First-principles data

| formula | space group | system | method | remark | result |
|---|---|---|---|---|---|
| gaseous RuOI | - | name: iodooxoruthenium | G0W0@ωB97X-D3(BJ)//ωB97X-D3(BJ) | not checked against measurements; a ground state's spin is unsure | binding energy of occupied level 13 (counted from the highest, with levels of like energy grouped) 13.0 eV; binding energy of occupied level 14 (counted from the highest, with levels of like energy grouped) 13.9 eV; binding energy of occupied level 15 (counted from the highest, with levels of like energy grouped) 14.7 eV; binding energy of occupied level 16 (counted from the highest, with levels of like energy grouped) 14.9 eV; binding energy of occupied level 17 (counted from the highest, with levels of like energy grouped) 20.7 eV; binding energy of occupied level 18 (counted from the highest, with levels of like energy grouped) 27.9 eV |
| the gas-phase dissociative ionization e⁻ + Pt(CO)2(py) → Pt(CO)(py) + CO⁺ + 2 e⁻ | - | py: pyridine | ωB97M-V//ωB97X-D3(BJ) | not checked against measurements | thermochemical threshold energy at 0 K 14.78 eV |
| amorphous InZnO_x (In/Zn = 5/1) | - | In atom (bonded to 5 O; 3.23 Å from the defect) at two interstitial H from a split H2 (charge 0; as one H on metal and a hydroxyl; the metals nearest to either H are In at 1.8 Å, Zn at 2.3 Å, In at 2.6 Å, In at 2.8 Å and In at 3.2 Å) | r2SCAN meta-GGA | not checked against measurements; a learned potential made the glass; with the core hole its sign may differ | initial-state In 1s binding-energy shift (relative to its element's mean in the defect-free film) -0.04 eV; initial-state In 1s binding-energy shift (relative to the same atom without the defect) 0.02 eV |
| polar orthorhombic (Pca21) ZrO2 with Sc on 6.25% of the cation sites and H on 3.12% of the anion sites | - | stress-free, one quasi-random Zr30Sc2O62H2 cell, single domain, axis 1 the long one and 3 along the polarization as counted from fluorite | DFT-LDA | not checked against measurements | elastic constant C11 392 GPa; elastic constant C22 382 GPa; elastic constant C33 372 GPa; elastic constant C23 131 GPa; elastic constant C13 126 GPa; elastic constant C12 161 GPa |
| P21/c monoclinic phase of HfO₂ with Y dopants on 3.12% of cation sites and P co-dopants on 3.12% | - | stress-free, one quasi-random Hf30YPO64 cell | r2SCAN+rVV10 | - | effective coordination number of O 3.2; mean bond length of O 2.087 Å |
| α-quartz SiO2(0001) with 9.7 geminal silanols per nm², after 9.7 exchanges per nm² of OH for F | - | one impact of a neutral 50 eV Ar atom, incident along the normal, aimed at a point 0.1 Å from the highest Si atom, on a line that passes 0.91 Å from F 1.3 Å above the top and 0.10 Å from Si at the top, slab at 0 K | r2SCAN meta-GGA | not checked against measurements; one trajectory, not a mean | lasting energy change (of the relaxed slab and whatever left it, at rest, over the untouched slab and the free projectile) 7.91 eV |
| β-Si3N4(0001) with 6.0 NH2 and 6.0 NH per nm² | - | reaction N-H* + N-Ti(OiPr)3* → (N)2Ti(OiPr)2* + iPrOH (later ligand exchange; following N-H* + Ti(OiPr)4 → N-Ti(OiPr)3* + iPrOH; the grafted Ti is bonded to one NH of the surface), 1.50 nm² cell | r2SCAN+rVV10 | - | H-O distance at the transition state (a bond that the reaction forms) 1.02 Å; Ti-N distance at the transition state (a bond that the reaction forms) 2.15 Å; N-H distance at the transition state (a bond that the reaction breaks) 1.58 Å; Ti-O distance at the transition state (a bond that the reaction breaks) 2.58 Å |
| CuAu-ordered Ga₀.₅Al₀.₅As | P4̄m2 | Coᵢ center, an ordered alloy | DD-RSH-CAM | a lower state may be missing; less sure for a partly filled d or f shell; this method missed its lab check | transition level above valence band (+2/+1) 0.43 eV; transition level below conduction band (+2/+1) 1.58 eV |
| zinc-blende boron nitride | - | Mg_B center, charge 0, spin 1/2, about C3v symmetry, nucleus: Mg with 4 N at 1.82 to 1.87 Å, part of the defect, 1.87 Å from the atom with the most spin | PBEsol on HSE06 geometries | the isotropic part lacks core polarization | isotropic ²⁵Mg hyperfine coupling a 3.46 MHz; axial ²⁵Mg hyperfine coupling b (A∥ = a + 2b) -2.41 MHz |
| amorphous InGaO_x (In/Ga = 1/2) | - | In atom (with a share of the trapped electrons; neighbours O at 2.18, 2.20, 2.35 and 2.49 Å; nearest metal In at 2.78 Å; 4.08 Å from the defect) at interstitial H (charge -1; as a hydroxyl; nearest metals Ga at 2.3 Å, Ga at 2.5 Å, Ga at 2.5 Å, Ga at 2.6 Å and In at 3.0 Å) | LAK on r2SCAN geometries | such values missed their lab check, which had only other elements; a learned potential made the glass; metals trap two of the electrons, and in HSE06 such forms are almost never as stable as charge +1; includes a lasting rearrangement of the glass | quadrupole coupling C_Q of ¹¹⁵In -357 MHz; field-gradient asymmetry η 0.37 |
| amorphous GaZnO_x (Ga/Zn = 1/5) | - | O atom (bonded to 2 Ga and 1 Zn at 1.83 to 1.95 Å), defect-free, quenched sample 3 | LAK on r2SCAN geometries | such values missed their lab check; a learned potential made the glass | quadrupole coupling C_Q of ¹⁷O 3.90 MHz |
| ordered Ge₀.₂₅Si₀.₇₅ | P4̄m2 | Cu_Ge center, an ordered alloy | DD-RSH-CAM | less sure for a partly filled d or f shell; a charge may not be stable; this method missed its lab check | transition level below conduction band (-1/-2) 0.02 eV |